With DSH, we obtain for p-chloranil (C6Cl4O2) (biaxially strained by +0.75% in the (001) plane) a computed min. direct gap of 4.451 eV.
With GLLB-SC, we obtain for RbLiCuAs (space group P21/m, #11) a computed min. direct gap of 2.245 eV.
With r2SCAN+rVV10, we obtain for YSc6InN8 (space group C2/m) (+2% biaxial strain in the (001) plane) a computed min. direct gap of 0.791 eV.
With DD-RSH-CAM, we obtain for Cs2PdH6 (space group Fm-3m, #225) (same cell size and shape as Rb2PdH6) a computed min. direct gap of 5.744 eV.
Calculations on SnGaF5 (space group C2/c, #15) with DFT (r2SCAN) yield a computed min. direct gap of 4.169 eV.
Calculations on Y2ScAlO6 (space group C2/m, #12) with hybrid DFT (HSE06) yield a computed min. direct gap of 5.891 eV and a hole eff. mass (directional harmonic avg.) of 1.040 m_0.
With hybrid DFT (HSE06), we obtain for GaSc2N3 (space group Imm2, #44) a computed min. direct gap of 4.094 eV and a median ħω of optical transitions of 7.191 eV.
Calculations on B6NP4As (space group P3m1) (at 5 GPa) with r2SCAN0 yield a computed min. direct gap of 1.942 eV.
With PBEsol0, we obtain for LaHfSbO6 (space group P312, #149) a computed min. direct gap of 5.862 eV and a median ħω of optical transitions of 11.45 eV.
Calculations on CsNaBr2 (space group P4/nmm, #129) (ε_biax = +1.5% in the (001) plane, all other strains zero) with TASK yield a computed min. direct gap of 7.359 eV.
With DFT-PBEsol, we obtain for BaSr3O8 (space group Pmm2, #25) (under +3.38% shear between [001] and [100]) a computed min. direct gap of 2.844 eV.
Calculations on C16H24Cl2N2O4 (space group P-1, #2) (biaxially strained by +1% in the (001) plane) with PBEsol+D3(BJ) yield a computed min. direct gap of 1.587 eV.
Calculations on RbHg2ScTe4 (space group I222, #23) (under +2.25% shear between [010] and [100]) with sX-LDA yield a computed min. direct gap of 1.938 eV and a hole eff. mass (directional harmonic avg.) of 1.699 m_0.
Calculations on C10H7F2NO3S (space group P-1) with rVV10 yield a computed min. direct gap of 2.765 eV.
With DFT-PBEsol, we obtain for BaAl2GeO6 (space group R-3, #148) a computed min. direct gap of 4.368 eV.
Calculations on HfSn2PtS8 (space group P3m1, #156) with B1WC yield a computed min. direct gap of 2.398 eV and a median ħω of optical transitions of 5.668 eV.